Calculations on a dilute Al dopant in RhSr2O4 in I4/mmm with r2SCAN (remark: it replaces Rh) yield an E_sol at the solubility limit of -0.02 eV and a volume difference relative to the pure host of -7.0 Å³ per solute atom. Calculations on a dilute Si solute in D03 Fe3Co in Fm-3m with r2SCAN (remark: it replaces Co) yield an E_sol at the solubility limit of -0.07 eV, a volume difference relative to the pure host of -0.4 Å³ per solute atom and a μ_solute of -0.1 Bohr magnetons. With r2SCAN, we obtain for a dilute As solute in TaRu7 in P-6m2 (remark: it replaces Ru) an E_sol at the solubility limit of 0.86 eV and a volume difference relative to the pure host of 1.2 Å³ per solute atom. With r2SCAN, we obtain for a dilute P dopant in alpha-Zr5Si4 (remark: it replaces Si) an E_sol at the solubility limit of 0.08 eV and a volume difference relative to the pure host of -3.4 Å³ per solute atom. Calculations on a dilute Zn dopant in orthorhombic SnAg3 with r2SCAN (remark: it replaces Sn) yield an E_sol at the solubility limit of 0.15 eV and a volume difference relative to the pure host of -9.2 Å³ per solute atom. With r2SCAN, we obtain for a dilute S dopant in CsCl-type AlRu (remark: it replaces Al) an E_sol at the solubility limit of 0.98 eV and a volume difference relative to the pure host of -2.1 Å³ per solute atom. With r2SCAN, we obtain for a dilute N solute on B's site in V2B3 in Cmcm an E_sol at the solubility limit of 3.62 eV and a volume difference relative to the pure host of 2.0 Å³ per solute atom. With r2SCAN, we obtain for a dilute Rh dopant in L12 PtNi3 in Pm-3m (remark: it replaces Pt) an E_sol at the solubility limit of -0.03 eV, a volume difference relative to the pure host of -0.5 Å³ per solute atom and a μ_solute of 0.9 Bohr magnetons. With r2SCAN, we obtain for a dilute Al dopant in fluorite-type CoSi2 (remark: it replaces Si) an E_sol at the solubility limit of 0.30 eV and a volume difference relative to the pure host of 3.1 Å³ per solute atom. With r2SCAN, we obtain for a dilute Nb solute in SrRuO3 in I4/mcm (remark: it replaces Ru) an E_sol at the solubility limit of -0.06 eV and a volume difference relative to the pure host of 4.0 Å³ per solute atom. Calculations on a dilute Nb dopant in Ti2Ge3Si in Pmma with r2SCAN (remark: it replaces Ti) yield an E_sol at the solubility limit of 0.43 eV and a volume difference relative to the pure host of 1.7 Å³ per solute atom. With r2SCAN, we obtain for a dilute S dopant in CoB in Pnma (remark: it replaces B) an E_sol at the solubility limit of 3.55 eV and a volume difference relative to the pure host of 6.7 Å³ per solute atom. Calculations on a dilute Si dopant in NbTi3N4 in Pm-3m with r2SCAN (remark: it replaces Nb) yield an E_sol at the solubility limit of 1.66 eV and a volume difference relative to the pure host of -6.8 Å³ per solute atom. With r2SCAN, we obtain for a dilute Si dopant in Cr2N in P-31m (remark: it replaces Cr) an E_sol at the solubility limit of 2.15 eV and a volume difference relative to the pure host of 2.3 Å³ per solute atom. With r2SCAN, we obtain for dilute Hf on the Mo site in Mo2N in I41/amd an E_sol at the solubility limit of 1.01 eV and a volume difference relative to the pure host of 3.8 Å³ per solute atom. Calculations on a dilute Si dopant in ZrTe in P-6m2 with r2SCAN (remark: it replaces Te) yield an E_sol at the solubility limit of 0.98 eV and a volume difference relative to the pure host of -6.9 Å³ per solute atom.